{"formula": "orthorhombic Ca1 P2 Ru2 Sr1", "sg": "Imma", "xc": "GGA-PBEsol", "remark": "doubtful: the cell and its end members may not have kept one structure", "ΔH_mix relative to SrRuP (P4/nmm) and CaRuP (P4/nmm) [meV per atom]": 6.499}
{"formula": "tetragonal Ca3 P4 Ru4 Sr1", "sg": "I4mm", "xc": "GGA-PBEsol", "remark": "doubtful: the cell and its end members may not have kept one structure", "ΔH_mix relative to SrRuP (P4/nmm) and CaRuP (P4/nmm) [meV per atom]": 6.521}